formula, space group, system, functional, remark, result
BaCa₂NSb, "P4/mmm, no. 123", "O incorporated on the N sublattice, O doping level: 25%", SCAN, doubtful, total magnetic moment per cell 0.481 μB; maximum local spin moment 0.044 μB
Cd₃SSeTe, "P3m1, no. 156", "Ga incorporated on the Cd sublattice (site 6 of 6), 1 out of 18", LDA, "doubtful: the moment doesn't fit the electron count, so bands are partly filled on this k-mesh", total magnetic moment per cell 0.543 μB; maximum local spin moment 0.100 μB
Co3O4, I41/amd, "In substituting for Co (6-fold site), 1 in 12", rSCAN, doubtful: a reported test of magnetic order or of stability may not show what is said of it, total magnetic moment per cell 2 μB
La₄Ti₃O₁₂, "R3̄, no. 148", "neutral Ti on the La site (9-fold site), 38-atom host supercell", PBE0, -, total magnetic moment per cell 1 μB; maximum local spin moment 0.646 μB